DFT results

DFT (LDA) run on ordered GaTe₀.₃₇₅Se₀.₆₂₅ [No. 8], ultrathin sheet, 2 ML (remark: doubtful) finished: E_vac − E_CBM = 4.55 eV
DFT-r2SCAN run on (10-11) RbBS₂ surface [No. 167], d_slab = 11.2 Å finished: E_vac − E_CBM = 2.34 eV
HSEsol run on (100) KScRu₂O₆ surface [No. 44], d_slab = 5.6 Å (remark: doubtful: this k-mesh is coarse for a metal) finished: E_vac − E_CBM = 3.28 eV
DFT-r2SCAN run on (10-11) ilmenite MgTiO₃ surface, d_slab = 12.5 Å finished: E_vac − E_CBM = 2.70 eV
DFT-HSE06 run on (010) Ba₂CaWO₆ surface [No. 12], d_slab = 5.9 Å finished: E_vac − E_CBM = 2.00 eV
DFT (LDA) run on (001) Ba₅Sb₄ surface [No. 64], d_slab = 9.0 Å finished: E_vac − E_CBM = 1.10 eV
SG4 run on (010) CaLa₂ZrO₆ surface [No. 14], d_slab = 6.0 Å finished: E_vac − E_CBM = 1.69 eV
DFT-HSE06 run on CuSO₄, ultrathin sheet finished: E_vac − E_CBM = 5.59 eV
rVV10 run on SbS₂ [No. 12], ultrathin sheet, 2 ML (remark: doubtful) finished: E_vac − E_CBM = 4.15 eV
HSEsol run on NaCdPS4 [I-4], (100) surface, 12.8 Å film finished: E_vac − E_CBM = 3.22 eV
DFT-PBEsol run on (010) MgCdZnTe₃ surface [No. 44], d_slab = 11.2 Å finished: E_vac − E_CBM = 3.66 eV
optB86b-vdW run on WMo₂Se₄Te₂, substitutional sulfur impurity at the selenium site (S(Se)) (site 2 of 4) in a sheet, site fraction 1/12 (remark: doubtful) finished: E_vac − E_CBM = 4.26 eV
HISS+SOC run on ordered PtS₀.₅Se₁.₅, ultrathin sheet finished: E_vac − E_CBM = 4.24 eV
r2SCAN+D3(BJ) run on CuAlTe2, sheet finished: E_vac − E_CBM = 3.22 eV
GAM run on (11-20) BaZnSn surface [No. 194], d_slab = 9.3 Å finished: E_vac − E_CBM = 2.92 eV
HSE12s run on Mg₃Bi₂, thin film exposing the (0001) face, thickness of about 14 Å, with substitution of the outermost Bi by Sb finished: E_vac − E_CBM = 5.01 eV